With HSE06 on r²SCAN geometries, we obtain for an O atom (bonded to 1 In, 1 Ga and 1 Zn; 3.62 Å from the defect) at an O vacancy (charge +2; the missing O was bonded to 2 In and 1 Ga; nearest metals In at 2.3 Å, In at 2.5 Å, Ga at 3.0 Å, In at 3.2 Å and Ga at 3.4 Å) in InGaZnO4 (amorphous) (remark: such values missed their lab check; a learned potential made the glass) a ¹⁷O C_Q of -4.93 MHz.

Calculations on the aqueous oxidation of the Si-H bond of Si(OSiH3)(SiH3)(OH)-H (a cluster model of silicon with oxygen) by HO2⁻ (3 further explicit waters, etchant at 1 mol/L, multistep oxidation) with LC-ωPBE-D3(BJ)/SMD//B3LYP-D4 (remark: this method missed its lab check; the change with temperature is unreliable) yield a base-10 logarithm of the per-bond Eyring rate in s⁻¹ at 80 °C and an etchant concentration of 1 mol L⁻¹ of 0.8.

Calculations on an ordered monolayer of the phosphonic acid C12H24F3O3P (R-PO(OH)2 → RPO3H* + H*, R = 12,12,12-trifluorododecyl, H* on a surface anion) on bare Cu2O(111) surface with r²SCAN+rVV10 on rev-vdW-DF2 geometries (remark: this kind of calculation missed its lab check; a non-stoichiometric surface may be more stable; at one density or more, includes a rearrangement of the surface; at one density or more, a proton has passed between the heads, so the equation gives their average form) yield an energetically most favourable coverage on a per-molecule basis, of 2.15 and 3.23 of 2.15 molecules/nm².

With r²SCAN+rVV10, we obtain for wurtzite Ga0.75Sc0.25N with Gd on 2.08% of the cation sites (stress-free, one quasi-random Ga35Sc12GdN48 cell) a mean Born effective charge of Ga, ⊥ c of 2.70 e, an average Born effective charge of Ga along the c axis of 2.79 e, a mean Born effective charge of Sc, ⊥ c of 3.03 e, an average Born effective charge of Sc along the c axis of 3.31 e, a mean Born effective charge of Gd, ⊥ c of 3.19 e and an average Born effective charge of Gd along the c axis of 3.44 e.

With transition-state theory on ωB97M-V//r²SCAN+rVV10, we obtain for the reaction Ru(tmm)(CO)3 → Ru(tmm)(CO)2* + CO (Ru(tmm)(CO)3 = tricarbonyl(trimethylenemethane)ruthenium) at a full inhibitor layer of benzoic acid (bound by PhCOOH + OH* → C7H5O2* + H2O; 0.7 per nm²) on model SiOCH: methylated a-SiO2, 2.8 Si-CH3 nm⁻², 1.4 OH nm⁻² (1.45 nm² cell, gas at 10 Pa) (remark: not checked against measurements; one patch of a glass that a learned potential made; the slab may have a lower form; with estimated vibrations) an Arrhenius activation energy of the surface reaction starting from the adsorbed state at 250 °C of 1.53 eV, a base-10 logarithm of the unimolecular rate constant from the adsorbed state in s⁻¹ at 250 °C of -1.6, a decadic logarithm of the reverse reaction rate constant, k in s⁻¹, at 250 °C of 7.8, an Arrhenius activation energy for desorption of the gaseous product at 250 °C of 0.31 eV, a log10 k_des (k_des in s⁻¹) for the gaseous product at 250 °C of 11.0 and a log10 of the reactive sticking coefficient at 250 °C of -14.0.

With optB88-vdW//rev-vdW-DF2, we obtain for adsorbed HCl on NiSi(111) (mixed Ni/Si termination, Cl precoverage 6.9 nm⁻²) (1.16 nm² cell) (remark: the same calculation in rev-vdW-DF2 missed its lab check on clean surfaces) an energy of adsorption (negative = exothermic) of -0.33 eV and an adsorption energy penalty vs. the clean surface (positive = weaker binding) of -0.03 eV.

Calculations on the model's 7 O atoms bonded to two W and one Hf in the orthorhombic Hf0.5Zr0.5O2 in a stack of orthorhombic Hf0.5Zr0.5O2 between W(001) electrodes with 6.0 more O per nm² with PBEsol on r²SCAN geometries (remark: atoms' shifts narrowly missed their lab check; one small model of the interface; the stack has a lower, rebuilt form; the shift's zero is unsure by a few tenths of an eV) yield a mean initial-state O 1s binding-energy shift (relative to the mean line 3 to 5.5 Å from the metal in the orthorhombic Hf0.5Zr0.5O2) of 0.25 eV, a lowest initial-state O 1s binding-energy shift (relative to the mean line 3 to 5.5 Å from the metal in the orthorhombic Hf0.5Zr0.5O2) of 0.12 eV and a highest initial-state O 1s binding-energy shift (relative to the mean line 3 to 5.5 Å from the metal in the orthorhombic Hf0.5Zr0.5O2) of 0.37 eV.

Calculations on dissociative ionization of gaseous NI3 into NI2 + I⁺ + 2 e⁻ by electron impact with PBE0-D3(BJ)//ωB97X-D3(BJ) (remark: not checked against measurements) yield a thermochemical threshold at 0 K of 11.24 eV.

With PBE0-D3(BJ), we obtain for gaseous [GaCl2(SH)]2 a Ga-Cl bond length (central atom to ligand) of 2.130 Å, a Ga-S bond length (central atom to ligand) of 2.364 Å, an intrinsic atomic orbital partial charge on the central gallium of 0.65 e, a net atomic charge of the central gallium atom by Bader partitioning of 1.53 e and a M···M distance (M = central atom) of 3.167 Å.

Calculations on cyclo-[C(C(C)(CH3))CHCHC(C)CHCH] on Ru(10-11) with optB88-vdW//rev-vdW-DF2 (remark: the same calculation in rev-vdW-DF2 missed its lab check) yield a formation energy referenced to gas-phase CH4 and H2 of 8.11 eV.

Calculations on the aqueous cleavage of the Si-Ge bond of SiH-Ge at a corner of a ten-atom cage cut from silicon and capped with H, as on a (111) face, with Si elsewhere (a cluster model of SiGe) by OH⁻ (3 further explicit waters, etchant at 1 mol/L, an alternative to the lowest path found, associative path) with r²SCAN-D4/SMD//B3LYP-D4 (remark: this method missed its lab check; rough, as a constrained structure stands in for a saddle; ωB97M-V's barriers for Ge and SiGe are far above those from measured etch rates) yield an effective activation Gibbs energy at 25 °C (maximum rise above the lowest preceding minimum, reactants included) of 53.8 kJ mol⁻¹.

Calculations on the gas-phase dissociative electron attachment e⁻ + SnMe(OH)3 → SnMe(OH)2 + OH⁻ with CCSD(T)//ωB97X-D3(BJ) (remark: not checked against measurements) yield a thermochemical threshold at 0 K of 2.25 eV.